Relaxed structures from a DFT study of the reaction PH2* + H* → PH* + H2(g) (elimination from an adsorbed fragment; the group's H leaves with the other site's H) at two bonded surface atoms (Ge-PH2 and Ge-H) on otherwise H-covered Si(110)

They can include metastable forms, forms that only their symmetry keeps from distorting, and reference structures, such as a clean host or a free molecule. Many lattices were held, and may come from another functional. Learned potentials proposed many of the starting structures, and made any amorphous part.

A slab (2 Ge, 25 H, 1 P and 58 Si atoms), relaxed in r2SCAN+rVV10 with the first 24 atoms held:
86
Lattice="11.5311 0 0 0 10.8716 0 0 0 25" pbc="T T F"
H 0 0.499 6
H 3.844 0.499 6
H 7.687 0.499 6
H 1.922 3.578 6
H 5.766 3.578 6
H 9.609 3.578 6
H 0 5.934 6
H 3.844 5.934 6
H 7.687 5.934 6
H 1.922 9.014 6
H 5.766 9.014 6
H 9.609 9.014 6
Si 0 1.359 7.217
Si 3.844 1.359 7.217
Si 7.687 1.359 7.217
Si 1.922 2.718 7.217
Si 5.766 2.718 7.217
Si 9.609 2.718 7.217
Si 0 6.795 7.217
Si 3.844 6.795 7.217
Si 7.687 6.795 7.217
Si 1.922 8.154 7.217
Si 5.766 8.154 7.217
Si 9.609 8.154 7.217
Si 0 0 9.127
Si 3.845 0.002 9.129
Si 7.685 0.002 9.13
Si 1.923 4.078 9.128
Si 5.765 4.074 9.137
Si 9.607 4.076 9.126
Si 3.845 5.433 9.127
Si 7.686 5.432 9.127
Si 11.529 5.428 9.122
Si 1.922 9.515 9.126
Si 5.765 9.514 9.128
Si 9.608 9.517 9.125
Si 0.001 1.367 11.04
Si 3.845 1.361 11.048
Si 7.686 1.364 11.049
Si 1.924 2.72 11.046
Si 9.608 2.721 11.045
Si 3.842 6.793 11.044
Si 7.69 6.794 11.04
Si 11.527 6.786 11.036
Si 1.914 8.141 11.031
Si 5.767 8.147 11.041
Si 9.612 8.15 11.035
Si 5.765 2.725 11.071
Si 1.907 9.5 12.94
Si 9.617 9.515 12.946
Si 3.834 10.833 12.933
Si 0.001 0.007 12.952
Si 1.921 4.079 12.966
Si 5.77 4.101 12.991
Si 9.608 4.078 12.965
Si 3.84 5.443 12.971
Si 7.694 5.449 12.968
Si 11.529 5.437 12.961
Si 5.768 9.501 12.958
Si 7.69 10.862 12.954
Ge 3.809 1.314 14.884
Si 7.725 1.332 14.875
Si 11.525 1.363 14.871
Si 1.894 2.718 14.877
Ge 5.786 2.699 14.936
Si 9.613 2.706 14.872
Si 3.836 6.826 14.869
Si 7.707 6.825 14.872
Si 11.529 6.809 14.867
Si 5.772 8.148 14.877
Si 1.913 8.157 14.86
Si 9.621 8.166 14.859
H 3.803 0.425 16.142
H 7.733 0.464 16.092
H 11.527 0.489 16.083
H 1.895 3.587 16.094
H 9.604 3.572 16.09
H 11.524 5.941 16.084
H 3.809 5.964 16.087
H 7.743 5.963 16.088
H 1.905 9.04 16.066
H 5.768 9.031 16.082
H 9.629 9.043 16.069
P 5.81 3.825 16.996
H 4.392 3.872 17.091
H 5.881 2.587 17.697

A slab (2 Ge, 25 H, 1 P and 58 Si atoms), relaxed in r2SCAN+rVV10 with the first 24 atoms held:
86
Lattice="11.5311 0 0 0 10.8716 0 0 0 25" pbc="T T F"
H 0 0.499 6
H 3.844 0.499 6
H 7.687 0.499 6
H 1.922 3.578 6
H 5.766 3.578 6
H 9.609 3.578 6
H 0 5.934 6
H 3.844 5.934 6
H 7.687 5.934 6
H 1.922 9.014 6
H 5.766 9.014 6
H 9.609 9.014 6
Si 0 1.359 7.217
Si 3.844 1.359 7.217
Si 7.687 1.359 7.217
Si 1.922 2.718 7.217
Si 5.766 2.718 7.217
Si 9.609 2.718 7.217
Si 0 6.795 7.217
Si 3.844 6.795 7.217
Si 7.687 6.795 7.217
Si 1.922 8.154 7.217
Si 5.766 8.154 7.217
Si 9.609 8.154 7.217
Si 0.002 0 9.127
Si 3.847 0.002 9.131
Si 7.686 0.002 9.13
Si 1.925 4.077 9.129
Si 5.767 4.074 9.138
Si 9.608 4.077 9.127
Si 0.001 5.429 9.124
Si 3.846 5.434 9.129
Si 7.687 5.434 9.128
Si 1.924 9.515 9.127
Si 5.766 9.513 9.129
Si 9.61 9.517 9.126
Si 0.002 1.366 11.042
Si 7.688 1.362 11.05
Si 1.926 2.72 11.049
Si 9.61 2.72 11.045
Si 0.001 6.787 11.038
Si 3.845 6.793 11.047
Si 7.693 6.797 11.042
Si 1.919 8.145 11.036
Si 5.768 8.149 11.044
Si 9.617 8.149 11.034
Si 3.849 1.363 11.051
Si 5.769 2.726 11.074
Si 1.914 9.509 12.946
Si 9.624 9.507 12.948
Si 3.843 10.845 12.943
Si 0.004 0.008 12.956
Si 1.923 4.081 12.968
Si 5.771 4.104 12.993
Si 9.609 4.078 12.965
Si 0 5.437 12.963
Si 3.841 5.447 12.977
Si 7.695 5.45 12.968
Si 5.771 9.503 12.963
Si 7.7 10.852 12.95
Ge 3.82 1.335 14.894
Si 7.736 1.318 14.869
Si 0.001 1.368 14.873
Si 1.898 2.728 14.885
Ge 5.814 2.702 14.94
Si 9.616 2.703 14.87
Si 0.002 6.81 14.869
Si 3.828 6.825 14.88
Si 7.697 6.826 14.872
Si 5.763 8.149 14.882
Si 1.912 8.165 14.864
Si 9.62 8.16 14.867
H 3.814 0.437 16.147
H 0 0.494 16.085
H 7.742 0.454 16.088
H 1.901 3.598 16.099
H 9.606 3.571 16.088
H 0.004 5.939 16.085
H 3.797 5.964 16.097
H 7.723 5.958 16.086
H 1.9 9.045 16.072
H 5.769 9.032 16.088
H 9.627 9.041 16.075
P 5.751 3.804 17.012
H 7.165 3.852 17.151
H 5.662 2.558 17.695

A slab (2 Ge, 25 H, 1 P and 58 Si atoms), relaxed in r2SCAN+rVV10 with the first 24 atoms held:
86
Lattice="11.5311 0 0 0 10.8716 0 0 0 25" pbc="T T F"
H 0 0.499 6
H 3.844 0.499 6
H 7.687 0.499 6
H 1.922 3.578 6
H 5.766 3.578 6
H 9.609 3.578 6
H 0 5.934 6
H 3.844 5.934 6
H 7.687 5.934 6
H 1.922 9.014 6
H 5.766 9.014 6
H 9.609 9.014 6
Si 0 1.359 7.217
Si 3.844 1.359 7.217
Si 7.687 1.359 7.217
Si 1.922 2.718 7.217
Si 5.766 2.718 7.217
Si 9.609 2.718 7.217
Si 0 6.795 7.217
Si 3.844 6.795 7.217
Si 7.687 6.795 7.217
Si 1.922 8.154 7.217
Si 5.766 8.154 7.217
Si 9.609 8.154 7.217
Si 0.001 -0.001 9.127
Si 3.846 0.003 9.129
Si 7.685 0 9.129
Si 1.924 4.076 9.128
Si 5.765 4.074 9.136
Si 9.607 4.076 9.126
Si 0 5.428 9.123
Si 3.845 5.432 9.128
Si 7.687 5.432 9.126
Si 1.923 9.515 9.127
Si 5.765 9.513 9.129
Si 9.609 9.516 9.125
Si 3.846 1.363 11.048
Si 7.686 1.36 11.047
Si 11.529 1.365 11.039
Si 1.922 2.718 11.046
Si 9.607 2.719 11.043
Si -0.001 6.785 11.036
Si 3.843 6.79 11.044
Si 7.69 6.794 11.038
Si 1.917 8.143 11.034
Si 5.765 8.145 11.041
Si 9.615 8.146 11.033
Si 5.767 2.722 11.067
Si 1.909 9.509 12.942
Si 9.62 9.506 12.944
Si 3.839 10.843 12.94
Si 7.695 10.848 12.946
Si -0.001 0.007 12.953
Si 1.919 4.077 12.965
Si 5.77 4.099 12.984
Si 9.607 4.073 12.964
Si 3.837 5.442 12.973
Si 7.694 5.444 12.961
Si 11.528 5.435 12.961
Si 5.766 9.498 12.96
Ge 3.817 1.337 14.89
Si 7.731 1.311 14.867
Si 11.528 1.363 14.871
Si 1.893 2.726 14.882
Ge 5.813 2.7 14.929
Si 9.611 2.697 14.868
Si 3.821 6.822 14.873
Si 7.696 6.819 14.864
Si 11.53 6.806 14.867
Si 5.76 8.14 14.879
Si 1.907 8.163 14.857
Si 9.617 8.156 14.86
H 3.822 0.444 16.145
H 7.734 0.448 16.087
H 11.528 0.489 16.084
H 1.897 3.599 16.095
H 9.599 3.563 16.087
H 0 5.937 16.083
H 7.734 5.947 16.076
H 3.774 5.962 16.089
H 1.903 9.041 16.066
H 5.765 9.023 16.085
H 9.616 9.032 16.071
P 5.792 3.86 16.974
H 7.176 3.64 17.217
H 5.412 2.682 17.676

A slab (2 Ge, 25 H, 1 P and 58 Si atoms), relaxed in r2SCAN+rVV10 with the first 24 atoms held:
86
Lattice="11.5311 0 0 0 10.8716 0 0 0 25" pbc="T T F"
H 0 0.499 6
H 3.844 0.499 6
H 7.687 0.499 6
H 1.922 3.578 6
H 5.766 3.578 6
H 9.609 3.578 6
H 0 5.934 6
H 3.844 5.934 6
H 7.687 5.934 6
H 1.922 9.014 6
H 5.766 9.014 6
H 9.609 9.014 6
Si 0 1.359 7.217
Si 3.844 1.359 7.217
Si 7.687 1.359 7.217
Si 1.922 2.718 7.217
Si 5.766 2.718 7.217
Si 9.609 2.718 7.217
Si 0 6.795 7.217
Si 3.844 6.795 7.217
Si 7.687 6.795 7.217
Si 1.922 8.154 7.217
Si 5.766 8.154 7.217
Si 9.609 8.154 7.217
Si 0.001 0 9.128
Si 3.846 0 9.124
Si 7.686 0.002 9.131
Si 1.924 4.078 9.129
Si 5.766 4.076 9.135
Si 9.608 4.079 9.127
Si 0.001 5.431 9.125
Si 3.845 5.434 9.13
Si 7.687 5.434 9.129
Si 1.924 9.515 9.126
Si 5.766 9.512 9.13
Si 9.608 9.516 9.126
Si -0.001 1.37 11.038
Si 3.846 1.364 11.039
Si 1.925 2.72 11.05
Si 9.607 2.723 11.045
Si 0 6.793 11.038
Si 3.845 6.791 11.049
Si 7.687 6.793 11.046
Si 1.922 8.149 11.038
Si 5.767 8.151 11.048
Si 9.612 8.15 11.036
Si 7.686 1.362 11.05
Si 5.764 2.72 11.063
Si 1.918 9.521 12.944
Si 9.621 9.517 12.944
Si 3.847 10.862 12.946
Si 0.005 0.012 12.951
Si 1.917 4.082 12.967
Si 5.758 4.088 12.981
Si 9.608 4.079 12.967
Si 3.837 5.44 12.98
Si 7.688 5.44 12.974
Si 11.527 5.443 12.962
Si 5.768 9.505 12.968
Si 7.693 10.861 12.958
Si 7.744 1.326 14.881
Si 0.006 1.365 14.87
Ge 3.828 1.354 14.901
Si 1.899 2.728 14.892
Si 9.626 2.705 14.871
Si 0 6.817 14.867
Si 3.824 6.824 14.877
Si 7.7 6.824 14.872
Si 5.761 8.144 14.887
Si 1.913 8.171 14.856
Si 9.618 8.165 14.856
Ge 5.834 2.73 14.988
H 0 0.489 16.08
H 7.758 0.459 16.097
H 1.897 3.608 16.098
H 9.621 3.572 16.089
H 0 5.949 16.083
H 3.768 5.964 16.094
H 7.747 5.961 16.093
H 5.757 9.03 16.092
H 9.619 9.042 16.067
H 1.914 9.052 16.064
P 5.867 4.077 16.859
H 7.176 3.636 17.218
H 4.626 0.932 18.156
H 4.868 1.63 18.271

A slab (2 Ge, 25 H, 1 P and 58 Si atoms), relaxed in r2SCAN+rVV10 with the first 24 atoms held:
86
Lattice="11.5311 0 0 0 10.8716 0 0 0 25" pbc="T T F"
H 0 0.499 6
H 3.844 0.499 6
H 7.687 0.499 6
H 1.922 3.578 6
H 5.766 3.578 6
H 9.609 3.578 6
H 0 5.934 6
H 3.844 5.934 6
H 7.687 5.934 6
H 1.922 9.014 6
H 5.766 9.014 6
H 9.609 9.014 6
Si 0 1.359 7.217
Si 3.844 1.359 7.217
Si 7.687 1.359 7.217
Si 1.922 2.718 7.217
Si 5.766 2.718 7.217
Si 9.609 2.718 7.217
Si 0 6.795 7.217
Si 3.844 6.795 7.217
Si 7.687 6.795 7.217
Si 1.922 8.154 7.217
Si 5.766 8.154 7.217
Si 9.609 8.154 7.217
Si 0 0 9.127
Si 3.846 0.001 9.128
Si 7.686 0.001 9.129
Si 1.925 4.078 9.127
Si 5.766 4.074 9.137
Si 9.607 4.076 9.126
Si 3.846 5.433 9.127
Si 7.687 5.432 9.127
Si 11.53 5.427 9.122
Si 1.922 9.515 9.126
Si 5.765 9.513 9.128
Si 9.609 9.516 9.125
Si 0.003 1.367 11.039
Si 3.847 1.36 11.047
Si 7.687 1.363 11.047
Si 1.926 2.72 11.046
Si 9.609 2.719 11.045
Si 3.843 6.793 11.043
Si 7.69 6.793 11.041
Si 11.527 6.785 11.035
Si 1.915 8.141 11.031
Si 5.769 8.147 11.041
Si 9.613 8.149 11.035
Si 5.767 2.724 11.07
Si 1.91 9.5 12.942
Si 9.621 9.516 12.945
Si 3.836 10.833 12.933
Si 0.004 0.008 12.952
Si 1.923 4.079 12.966
Si 5.771 4.099 12.99
Si 9.608 4.078 12.964
Si 0 5.436 12.96
Si 3.842 5.442 12.969
Si 7.695 5.449 12.97
Si 5.771 9.501 12.96
Si 7.692 10.861 12.953
Ge 3.806 1.311 14.886
Si 7.725 1.333 14.871
Si 11.526 1.366 14.87
Si 1.896 2.719 14.877
Ge 5.783 2.696 14.936
Si 9.612 2.707 14.871
Si 0.002 6.809 14.866
Si 3.841 6.821 14.87
Si 7.711 6.826 14.872
Si 5.774 8.146 14.878
Si 1.918 8.155 14.862
Si 9.626 8.167 14.858
H 3.799 0.422 16.143
H 7.73 0.464 16.088
H 11.529 0.491 16.082
H 1.901 3.588 16.094
H 9.603 3.573 16.09
H 11.527 5.94 16.082
H 3.815 5.955 16.086
H 7.749 5.966 16.088
H 1.911 9.036 16.069
H 5.77 9.029 16.085
H 9.634 9.044 16.068
P 5.833 3.819 16.999
H 4.42 3.801 17.153
H 5.99 2.586 17.694

A slab (2 Ge, 23 H, 1 P and 58 Si atoms), relaxed in r2SCAN+rVV10 with the first 24 atoms held:
84
Lattice="11.5311 0 0 0 10.8716 0 0 0 25" pbc="T T F"
H 0 0.499 6
H 3.844 0.499 6
H 7.687 0.499 6
H 1.922 3.578 6
H 5.766 3.578 6
H 9.609 3.578 6
H 0 5.934 6
H 3.844 5.934 6
H 7.687 5.934 6
H 1.922 9.014 6
H 5.766 9.014 6
H 9.609 9.014 6
Si 0 1.359 7.217
Si 3.844 1.359 7.217
Si 7.687 1.359 7.217
Si 1.922 2.718 7.217
Si 5.766 2.718 7.217
Si 9.609 2.718 7.217
Si 0 6.795 7.217
Si 3.844 6.795 7.217
Si 7.687 6.795 7.217
Si 1.922 8.154 7.217
Si 5.766 8.154 7.217
Si 9.609 8.154 7.217
Si 0 0 9.127
Si 3.845 0 9.125
Si 7.685 0 9.129
Si 1.924 4.077 9.129
Si 5.765 4.076 9.134
Si 9.607 4.078 9.126
Si 0 5.43 9.124
Si 3.844 5.434 9.129
Si 7.686 5.434 9.128
Si 1.923 9.515 9.125
Si 5.765 9.513 9.129
Si 9.608 9.516 9.125
Si -0.001 1.366 11.039
Si 3.844 1.361 11.043
Si 7.687 1.36 11.047
Si 1.923 2.719 11.049
Si 9.607 2.721 11.043
Si 0 6.793 11.036
Si 3.844 6.793 11.046
Si 7.688 6.796 11.041
Si 1.92 8.149 11.037
Si 5.766 8.15 11.045
Si 9.613 8.151 11.035
Si 5.764 2.717 11.062
Si 1.915 9.516 12.945
Si 9.618 9.511 12.947
Si 0.001 0.008 12.952
Si 1.915 4.083 12.965
Si 5.761 4.095 12.973
Si 9.607 4.08 12.961
Si 3.835 5.441 12.975
Si 7.689 5.444 12.967
Si 11.525 5.443 12.959
Si 5.767 9.505 12.965
Si 3.844 10.856 12.951
Si 7.693 10.857 12.953
Si 7.741 1.326 14.871
Si 0 1.365 14.868
Ge 3.823 1.358 14.898
Si 1.892 2.73 14.89
Si 9.621 2.707 14.864
Si 3.824 6.823 14.874
Si 7.693 6.82 14.869
Si 11.529 6.812 14.867
Si 5.76 8.146 14.882
Si 1.91 8.167 14.858
Si 9.614 8.158 14.861
Ge 5.83 2.729 14.967
H 7.751 0.463 16.09
H 11.522 0.493 16.081
H 1.884 3.608 16.098
H 9.614 3.572 16.084
H 0.001 5.942 16.081
H 7.723 5.947 16.085
H 3.779 5.961 16.091
H 1.909 9.048 16.066
H 5.762 9.031 16.087
H 9.615 9.035 16.071
P 5.838 4.011 16.889
H 7.169 3.615 17.215

A slab (2 Ge, 23 H, 1 P and 58 Si atoms), relaxed in r2SCAN+rVV10 with the first 24 atoms held:
84
Lattice="11.5311 0 0 0 10.8716 0 0 0 25" pbc="T T F"
H 0 0.499 6
H 3.844 0.499 6
H 7.687 0.499 6
H 1.922 3.578 6
H 5.766 3.578 6
H 9.609 3.578 6
H 0 5.934 6
H 3.844 5.934 6
H 7.687 5.934 6
H 1.922 9.014 6
H 5.766 9.014 6
H 9.609 9.014 6
Si 0 1.359 7.217
Si 3.844 1.359 7.217
Si 7.687 1.359 7.217
Si 1.922 2.718 7.217
Si 5.766 2.718 7.217
Si 9.609 2.718 7.217
Si 0 6.795 7.217
Si 3.844 6.795 7.217
Si 7.687 6.795 7.217
Si 1.922 8.154 7.217
Si 5.766 8.154 7.217
Si 9.609 8.154 7.217
Si 0.001 0.003 9.125
Si 3.846 0.013 9.149
Si 7.68 0.007 9.125
Si 1.93 4.07 9.124
Si 5.764 4.064 9.149
Si 9.608 4.073 9.125
Si 0.003 5.419 9.116
Si 3.848 5.429 9.126
Si 7.685 5.427 9.126
Si 1.924 9.522 9.125
Si 5.762 9.52 9.126
Si 9.606 9.528 9.117
Si 0.002 1.359 11.043
Si 7.683 1.364 11.043
Si 1.926 2.713 11.043
Si 9.609 2.715 11.042
Si 3.842 6.802 11.03
Si 7.698 6.805 11.027
Si 11.522 6.793 11.011
Si 1.911 8.142 11.024
Si 5.769 8.146 11.031
Si 9.619 8.154 11.012
Si 3.848 1.348 11.106
Si 5.761 2.731 11.106
Si 1.89 4.123 12.917
Si 11.502 5.461 12.937
Si 9.641 9.487 12.937
Si 7.722 10.826 12.916
Si 9.596 4.083 12.953
Si 5.756 4.176 12.993
Si 3.812 5.476 12.964
Si 7.7 5.478 12.961
Si 1.908 9.466 12.96
Si 5.802 9.471 12.967
Si 3.854 10.765 12.986
Si 0.015 10.867 12.958
Si 7.735 1.3 14.806
Ge 3.758 1.362 14.838
Ge 5.814 2.666 14.809
Si 9.602 2.698 14.848
Si 1.875 2.78 14.808
Si 0.004 1.386 14.852
Si 3.835 6.813 14.892
Si 7.706 6.81 14.891
Si 11.521 6.791 14.872
Si 1.905 8.136 14.891
Si 5.775 8.132 14.892
Si 9.62 8.156 14.872
H 7.719 0.447 16.031
H 1.907 3.628 16.036
H 0.038 0.537 16.081
H 9.563 3.547 16.077
H 3.843 5.908 16.082
H 7.724 5.908 16.083
H 11.504 5.892 16.066
H 1.887 9.038 16.082
H 5.769 9.037 16.083
H 9.637 9.055 16.066
P 4.713 2.147 16.84
H 5.676 1.125 17.077
